According to r²SCAN, Mg2Ir2Ga (space group Immm, no. 71) has an electrons per atom (filled shells, Ir 5d) of 8.4, a band centre from the Fermi level (filled shells, Ir 5d) of -2.49 eV, an electrons per atom (filled shells, Ga 4s) of 1.4, a band centre from the Fermi level (filled shells, Ga 4s) of -6.98 eV, an electrons per atom (filled shells, Ga 4p) of 2.5 and a band centre from the Fermi level (filled shells, Ga 4p) of -3.78 eV.